With DFT (PBEsol), we obtain for the WCu(100) surface (P4/nmm) (d_slab = 6.4 Å) a ⟨dNN⟩ of 2.458 Å, a distance between the top and bottom atomic planes of the slab of 4.628 Å and a smallest interatomic separation of 2.435 Å. Calculations on the antifluorite Be2B(111) surface (Fm-3m) (d_slab = 13.2 Å) with DFT (PBEsol) yield an electronic DOS in a window of about ±0.2 eV centered on the Fermi energy of 0.373 states/eV per atom. Measurements on SiO2 (phase not stated) find a band gap of 9.0 eV (indirect). With HSE06@PBE, we obtain for SiO2 (P1) a calculated maximum gap around the Fermi energy of 7.470 eV and a calculated HOMO-LUMO gap of 7.470 eV. With DFT (PBEsol), we obtain for CdHgZn3S5 (R3m) (remark: without LO-TO splitting) a top zone-centre optical mode of 339 1/cm. Calculations on the Ti2Ni2In(100) surface (P42/mnm) (d_slab = 3.4 Å) with DFT (PBEsol) yield a vacuum work function of 3.99 eV. With DFT (PBE), we obtain for a neutral Ti-on-Zr antisite in ZrTiN2 (R-3m) (28-atom cell, from the pure elements) (remark: doubtful: it includes the strain energy of another functional's geometry) an energy of formation of -0.01 eV. With DFT (PBEsol), we obtain for a neutral O monovacancy (next to 1 Ir and 1 Mo) in IrMoO5 (Amm2) (+1.2% biaxial epitaxial strain on (001) (ordered-phase indexing), 28-atom simulation cell) an electronic DOS in a window of about ±0.4 eV centered on the Fermi energy of 0.376 states/eV per atom. With DFT (PBE), we obtain for the B2 TaW(110) surface (d_slab = 4.6 Å) an electronic DOS in a window of about ±0.2 eV centered on the Fermi energy of 1.315 states/eV per atom. With HSE06@PBE, we obtain for the SrCa2F6(100) surface (I4/mmm) (d_slab = 3.9 Å) a calculated minimum direct band gap of 7.940 eV. With rev-vdW-DF2, we obtain for a freestanding sheet of 2H-WTe2 (4L) a ⟨dNN⟩ of 2.742 Å, a distance between the outermost atomic planes of 24.82 Å and an average interlayer spacing of 7.059 Å. Calculations on a Pb atom occupying a Sn lattice site in Mn3Sn (P63/mmc) (1 of 6 replaced) with DFT (PBE) (remark: doubtful: it includes the strain energy of another functional's geometry) yield a ΔE_sub of 1.24 eV. With PBE+D3(BJ), we obtain for Ag3Li2Cd (P-3m1) an electronic DOS in a window of about ±0.4 eV centered on the Fermi energy of 0.291 states/eV per atom.